{"formula": "InSb", "sg": "P63/mmc", "case": "under 1 GPa", "xc": "WC", "calculated band gap [eV]": 0.00, "measured": "InSb (zincblende, F-43m) at ambient pressure: band gap = 0.18 eV (298 K)"}
{"formula": "HgZn4SeTe4", "sg": "Cm", "case": "under 1.5 GPa", "xc": "CAM-B3LYP", "calculated band gap [eV]": 4.24}
{"formula": "VWZn", "sg": "P3m1", "xc": "DFT-PBEsol", "calculated band gap [eV]": 0.00}
{"formula": "Si2C3", "sg": "Imm2", "xc": "DFT-HSE06", "calculated band gap [eV]": 0.00}
{"formula": "PtZr2S3Se3", "sg": "R3", "xc": "B3LYP", "calculated band gap [eV]": 2.00}
{"formula": "BaRh3Cd2", "sg": "P6/mmm", "xc": "HSE12+SOC", "calculated band gap [eV]": 0.00}
{"formula": "CdMg2ZnTe4", "sg": "Pmm2", "xc": "DFT-PBEsol", "calculated band gap [eV]": 1.48}
{"formula": "pyrochlore Y2Ru2O7", "case": "-1.5% [001] uniaxial strain", "xc": "PBEsol+DMFT", "calculated band gap [eV]": 0.00}
{"formula": "Al8P7As", "sg": "Fmm2", "xc": "RS-DDH", "calculated band gap [eV]": 2.17}
{"formula": "AuCu2Li", "sg": "I-4m2", "case": "+2.4% biaxial strain in the (110) plane, other dimensions held", "xc": "DFT-r2SCAN", "calculated band gap [eV]": 0.00}
{"formula": "VSn", "sg": "P6/mmm", "xc": "PBEsol+DMFT", "calculated band gap [eV]": 0.00}
{"formula": "CaPbSn2O6", "sg": "Pmm2", "case": "under 12 GPa", "xc": "HSE06@PBE", "calculated band gap [eV]": 3.99}
{"formula": "Ca3GeO5", "sg": "P-43m", "case": "-1.5% biaxial strain in the (001) plane", "xc": "DFT-HSE06", "calculated band gap [eV]": 4.07}
{"formula": "SrRhIrGe2", "sg": "I-4m2", "xc": "PBEsol+DMFT", "calculated band gap [eV]": 0.00}
{"formula": "Bi2Sb2SeTe5", "sg": "Cm", "case": "+3% [100]/[010] shear strain", "xc": "DFT-r2SCAN", "calculated band gap [eV]": 0.40}
{"formula": "CaAuAs", "sg": "P-62m", "xc": "WC", "calculated band gap [eV]": 0.00}
{"formula": "C7H8N4Te", "sg": "P21", "xc": "HSE06+D3(BJ)", "calculated band gap [eV]": 2.26}
{"formula": "Ti6CoAu", "sg": "I4/mmm", "xc": "DFT-PBEsol", "calculated band gap [eV]": 0.00}
{"formula": "KTlCl4", "sg": "I41/a", "case": "+4.5% (100) biaxial strain, out-of-plane dimension fixed", "xc": "DFT-HSE06", "calculated band gap [eV]": 3.89}
{"formula": "WIr5", "sg": "Amm2", "case": "ε_biax = +2.4% in the (100) plane", "xc": "DFT (LDA)", "calculated band gap [eV]": 0.00}
{"formula": "Y3Fe2B2N3", "sg": "I4/mmm", "case": "collinear AFM, moments changing sign from one (101) plane to the next", "xc": "optB86b-vdW", "calculated band gap [eV]": 0.00}
{"formula": "Ta2Mo2CN3", "sg": "P3m1", "xc": "DFT-r2SCAN", "calculated band gap [eV]": 0.00}
{"formula": "wurtzite-derived BeSiN2", "case": "-1.5% (010) biaxial strain, out-of-plane dimension fixed", "xc": "DFT-PBEsol", "calculated band gap [eV]": 4.91}
{"formula": "Nb7Mo", "sg": "P4/mmm", "case": "ε_biax = -0.75% in the (110) plane", "xc": "DFT-r2SCAN", "calculated band gap [eV]": 0.00}
{"formula": "RuAgCo2Al4", "sg": "I4/mmm", "xc": "DFT-r2SCAN", "calculated band gap [eV]": 0.00}
{"formula": "C6H3I2NTe3", "sg": "P-1", "xc": "TASK", "remark": "doubtful: the gap is so narrow that the bands may be crossed or inverted", "calculated band gap [eV]": 0.07}
{"formula": "PuRuB4", "sg": "Cmmm", "case": "+1% uniaxial strain along [010]", "xc": "DFT-HSE06", "remark": "not the ground state", "calculated band gap [eV]": 0.00}
{"formula": "AlGaS2Te", "sg": "Pmm2", "case": "+1.5% [100]/[001] shear strain", "xc": "SCAN0", "calculated band gap [eV]": 4.08}
{"formula": "Mg2Ag3PdAl4", "sg": "P1", "case": "+1.6% [100] uniaxial strain", "xc": "rMS-RPBEl", "calculated band gap [eV]": 0.00}
{"formula": "Sc2InSbO6", "sg": "R3", "xc": "B3LYP", "calculated band gap [eV]": 3.49}
{"formula": "TaAg", "sg": "P4/nmm", "case": "on the lattice of TaPd", "xc": "DFT-r2SCAN", "calculated band gap [eV]": 0.00}
{"formula": "HgPbSe", "sg": "P3m1", "xc": "DFT-HSE06", "calculated band gap [eV]": 0.00}